Task: estimate the r²SCAN ΔSCF result for an In atom (neighbours O at 2.01, 2.11, 2.16 and 2.30 Å; H at 1.75 Å; nearest metal Ga at 3.01 Å; 1.75 Å from the defect) at an O vacancy holding one H (charge -1; as H on metal; the missing O was bonded to 3 In and 1 Zn; nearest metals Zn at 1.6 Å, In at 2.0 Å, In at 2.3 Å, In at 2.5 Å and Ga at 3.6 Å) in InGaZnO4 (amorphous) (remark: not checked against measurements; a learned potential made the glass; metals trap two of the electrons, and in HSE06 such forms are almost never as stable as charge +1; without the cell's charged background, about 0.2 eV higher per unit of positive charge).
Answer: In 3d core-level shift (CLS) from the mean In binding energy in the pristine film -0.30 eV

Task: estimate the HSE06 ΔSCF on r²SCAN geometries result for an In atom (with a share of the trapped electrons; neighbours O at 2.18, 2.21, 2.27 and 2.55 Å; nearest metal In at 2.73 Å; 3.71 Å from the defect) at an O vacancy holding one H (charge -1; as H on metal; the missing O was bonded to 3 In and 1 Zn; nearest metals Zn at 1.6 Å, In at 2.1 Å, In at 2.2 Å, In at 3.6 Å and In at 3.7 Å) in amorphous phase of In-Ga-Zn-O with 4:1:1 cation stoichiometry (remark: not checked against measurements; a learned potential made the glass; it may ionize in a larger cell; metals trap two of the electrons, and in HSE06 such forms are almost never as stable as charge +1; includes a lasting rearrangement of the glass; without the cell's charged background, about 0.2 eV higher per unit of positive charge).
Answer: In 3d core-level shift (CLS) from the mean In binding energy in the pristine film -0.21 eV

Q: What does PBEsol ΔSCF on r²SCAN geometries give for Ga on the As site (GaAs) in CuAu-I ordered GaInAs2 (In and Ga in alternate (001) planes (the real alloy is mostly random), charge 0, atom: In with 3 As at 2.61 to 2.74 Å and 1 Ga at 2.75 Å, 2.7 Å from the defect) (remark: such values missed their lab check, which had only other elements; one k-point can split like atoms by about 0.3 eV; less sure, as charge may have moved towards the hole)?
A: The In 3d XPS chemical shift relative to the defect-free host is -0.14 eV.

Q: What does r²SCAN ΔSCF give for In on Si's site next to interstitial Li in diamond cubic Si in Fd-3m (charge 0, atom: In with 4 Si at 2.46 to 2.57 Å and 1 Li at 2.50 Å, part of the defect) (remark: such values missed their lab check, which had only other elements; one k-point can split like atoms by about 0.3 eV)?
A: The In 3d BE shift referenced to the indium-on-silicon defect with charge -1 is 0.57 eV, the In 3d initial-state CLS vs. In_Si (q = -1) is 0.58 eV and the final-state relaxation contribution to the In 3d BE shift (reference: In on the Si sublattice at charge -1) is -0.01 eV.